DFT results

| compound | symmetry | method | K0 [GPa] | observed |
|---|---|---|---|---|
| Ti4GaSi7 | I-4m2 | r²SCAN | 136 | - |
| Ta4Nb3W2 | C2/m | r²SCAN | 213 | - |
| Bi2O2(TeO3) | Aem2 | r²SCAN+rVV10 | 54 | - |
| W3O7F | Cmmm | r²SCAN+U | 265 | - |
| Sn4As2P | I-42m | r²SCAN+rVV10 | 41 | - |
| Ti8C3N4 | C2/m | r²SCAN | 256 | - |
| Ti2WRh9 | R3m | r²SCAN | 271 | - |
| La3Ga2Si4 | C2/m | r²SCAN | 77 | - |
| Nb2O5 | P212121 | r²SCAN | 56 | - |
| MgPSeS2 | C2/m | r²SCAN+rVV10 | 28 | - |
| Ba3Fe2RhO9 | P-3m1 | r²SCAN+U | 140 | - |
| PrRu2Si2 | I4/mmm | r²SCAN | 136 | - |
| Ba5Al5Ge | P-6m2 | r²SCAN | 32 | - |
| Ta2Mn3Fe | R-3m | r²SCAN | 175 | - |
| Ba3Ni2O6 | I4/mmm | r²SCAN+U | 98 | - |
| C5H9N2O8Yb | C2221 | r²SCAN+rVV10 | 47 | - |
| 3R-TaSe2 | R3m | r²SCAN+rVV10 | 47 | TaSe2 (phase not stated): bulk modulus 44 GPa |
| BaFe2AsP | I4mm | r²SCAN | 62 | - |
| BaGa3 | P63/mmc | r²SCAN | 38 | - |
| Ba2AuZn7 | P-4m2 | r²SCAN | 46 | - |
| Zn2In3Ga4 | C2/m | r²SCAN | 51 | - |
| TaW4Mo | P-3m1 | r²SCAN | 294 | - |
| CsNaTiF6 | Pbcm | r²SCAN | 32 | - |
| AgAlTeSe | Cc | r²SCAN+rVV10 | 55 | - |
| Fe2Co5 | P-1 | r²SCAN | 201 | - |
| MgTiNiPt | F-43m | r²SCAN | 156 | - |
| La2MnNi3Ge4 | P-4m2 | r²SCAN | 108 | - |
| CaPdAgSn | F-43m | r²SCAN | 78 | - |
| Sn3B3O7F | Pna21 | r²SCAN | 27 | - |
| Rb2In3 | I4/mmm | r²SCAN | 19 | - |
| KHTeOF4 | P21 | r²SCAN | 20 | - |
| GdAu2In | Fm-3m | r²SCAN | 97 | - |